{"formula": "Rb2ErTmSe4", "sg": "P2/m", "xc": "r2SCAN+rVV10 shifted to the HSE06 gap", "remark": "4f levels left out", "computed absorption onset relative to the band gap [eV]": 0.84, "direct absorption edge (α = 10 μm⁻¹) [eV]": 3.64, "α_direct at λ = 589 nm [per μm]": 0.00, "η_max of an ideal 0.5 μm thick solar cell (direct transitions only) [%]": 0.7}
{"formula": "hexagonal Ti2Ni12P7", "sg": "P-6, #174", "xc": "r2SCAN", "unscreened free-carrier plasma energy ħω_p [eV]": 1.36, "smallest principal value of unscreened ħω_p [eV]": 1.18, "lowest-energy plasmon [eV]": 20.81, "solar absorptance of an opaque sample [%]": 45, "visible light transmittance of a 10 nm film [%]": 28, "spectral width of the hyperbolic regime [eV]": 0.00}
{"formula": "rhombohedral Rb2Cu3NiF12", "sg": "R-3m, #166", "xc": "r2SCAN+U", "m(Ni) [μB]": 1.72}
{"formula": "YbB4O7", "sg": "Pmn21", "xc": "r2SCAN", "average Bader charge of Yb [e]": 1.68, "average Bader charge of B [e]": 2.44, "average Bader charge of O [e]": -1.63}
{"formula": "monoclinic Li3Nd2HoS6", "sg": "C2/m, #12", "xc": "r2SCAN", "E(VB) − E(VB−1) [eV]": 0.13}
{"formula": "triclinic C4H6N2O4", "sg": "P-1, #2", "xc": "HSE06", "computed Eg^dir [eV]": 4.80, "bandgap calculated with spin–orbit coupling (SOC) [eV]": 4.67}
{"formula": "tetragonal ScPd6In", "sg": "P4/mmm, #123", "xc": "r2SCAN", "interband contribution to ε2 at 0.5 eV": 55, "interband contribution to ε2 at 0.75 eV": 36, "interband contribution to ε2 at 1 eV": 27, "interband contribution to ε2 at 1.25 eV": 27, "interband contribution to ε2 at 1.5 eV": 21, "interband contribution to ε2 at 2 eV": 29}
{"formula": "orthorhombic UReB4", "sg": "Cmmm, #65", "xc": "r2SCAN", "Drude plasma energy ħΩ_p [eV]": 1.72, "rms electron group velocity at EF [×10⁵ m/s]": 1.88, "product of resistivity and mean free path [×10⁻¹⁶ Ω m²]": 33.8, "lowest plasma frequency ωp [eV]": 1.61, "largest principal plasma frequency [eV]": 1.80, "ρλ product along the best axis [×10⁻¹⁶ Ω m²]": 30.5}
{"formula": "tetragonal Cs2Ce(AsO4)2", "sg": "I4_1/amd, #141", "xc": "r2SCAN", "energy above hull (E_hull) [meV atom⁻¹]": 0.0, "E_coh [eV per atom]": 4.75, "density ρ [g/cm^3]": 4.65}
{"formula": "tetragonal HfTiGa2", "sg": "I4_1md, #109", "xc": "r2SCAN", "magnitude of CQ(Ti) [MHz]": 9.74, "highest Ti NQR frequency [MHz]": 2.05}
{"formula": "Rb2Nd2ZrSe6", "sg": "C2/m", "xc": "HSE06", "remark": "4f levels left out", "computed Eg^dir [eV]": 2.60}
{"formula": "orthorhombic Y3ScGe2C", "sg": "Immm, #71", "xc": "r2SCAN", "remark": "metallic, and in good metals electrons carry most of the heat", "ratio of bulk modulus to shear modulus": 1.37, "longitudinal sound velocity [km s⁻¹]": 5.82, "shear sound velocity [km s⁻¹]": 3.54, "average elastic wave velocity vm [km s⁻¹]": 3.91, "θD [K]": 413, "κph,min [W/m-K]": 0.91}